{"compound": "rhombohedral AlHfInMgO6", "space_group": "R3", "method": "r2SCAN+rVV10", "calculated E_gap [eV]": 4.39}
{"compound": "rhombohedral MoO18Pb6W3", "space_group": "R3", "method": "r²SCAN", "calculated E_gap [eV]": 2.96}
{"compound": "rhombohedral Co2Fe5Ni", "space_group": "R3m", "system": "+3.6% equibiaxial strain in (0001)", "method": "r²SCAN", "cell parameter a [Å]": 4.158, "lattice constant c [Å]": 19.39, "mass per unit volume [g/cc]": 7.822, "nearest-neighbor distance averaged over all atoms [Å]": 2.401, "shortest bond length from Ni to its first coordination sphere [Å]": 2.420, "maximum distance from Ni to its first-shell neighbors [Å]": 2.538}
{"compound": "tetragonal AsBiLa2", "space_group": "P4/mmm", "method": "HSE", "cell volume per atom [Å³ per atom]": 32.9}
{"compound": "MnPdP", "space_group": "P-62m", "system": "spins parallel", "method": "GGA-PBEsol", "cell volume per atom [Å³ per atom]": 13.2}
{"compound": "orthorhombic CO", "space_group": "Pnma", "method": "r2SCAN+D3(BJ)", "remark": "doubtful", "harmonic mean of the directional hole effective masses [m₀]": 4.813}
{"compound": "CaZnO2", "space_group": "Pmmn", "method": "HSE", "CBM effective mass [m₀]": 0.32}
{"compound": "cubic B6Ba", "space_group": "Pm-3m", "method": "GGA-PBEsol", "VRH shear modulus G [GPa]": 134.0, "isotropic Young's modulus in the Voigt–Reuss–Hill (VRH) scheme [GPa]": 310.2, "single-crystal elastic constant C11 [GPa]": 398.1, "single-crystal elastic constant C12 [GPa]": 27.50, "single-crystal elastic constant C44 [GPa]": 107.6, "isotropic Poisson ratio (VRH)": 0.158, "experiment": "Young's modulus = 385 GPa (298 K)"}
{"compound": "Fe2Pt7", "space_group": "P-62m", "method": "PBEsol+DMFT", "largest lasting magnetic moment of any d shell in the paramagnetic regime [Bohr magnetons]": 2.839, "largest instantaneous d-shell magnetic moment [Bohr magnetons]": 2.978}
{"compound": "S2Sb2Se", "system": "nanosheet, biaxially strained in plane by +1.5%", "method": "r²SCAN", "CBM effective mass [m₀]": 0.23}
{"compound": "cubic BaKSb", "space_group": "F-43m", "method": "r²SCAN", "VRH shear modulus G [GPa]": 10.09, "isotropic Young's modulus in the Voigt–Reuss–Hill (VRH) scheme [GPa]": 26.00, "single-crystal elastic constant C11 [GPa]": 36.64, "single-crystal elastic constant C12 [GPa]": 12.47, "single-crystal elastic constant C44 [GPa]": 8.94}
{"compound": "tetragonal AlCo5", "space_group": "P4/mmm", "method": "PET-OMat-S (machine-learned potential)", "remark": "doubtful: the cell is unstable against strain in DFT", "bulk modulus K [GPa]": 175}
{"compound": "orthorhombic Pb4SeTe4Zn", "space_group": "Imm2", "method": "vdW-DF2", "harmonic mean of the directional hole effective masses [m₀]": 0.491}
{"compound": "rhombohedral AuNbPd2", "space_group": "R-3m", "method": "r²SCAN", "single-crystal elastic constant C13 [GPa]": 115.6, "single-crystal elastic constant C33 [GPa]": 279.9, "single-crystal elastic constant C44 [GPa]": 46.12, "isotropic Poisson ratio (VRH)": 0.384, "longitudinal sound velocity v_l (polycrystalline) [km s⁻¹]": 4.205, "transverse elastic wave velocity in the polycrystal [km s⁻¹]": 1.827}
{"compound": "hexagonal Na2S4TaV", "space_group": "P-62m", "method": "HSE", "enthalpy of formation [eV/atom]": -1.24}
{"compound": "tetragonal Pt5SbSc", "space_group": "P4/mmm", "system": "external pressure of 3 GPa", "method": "HSE", "cell volume per atom [Å³ per atom]": 16.9}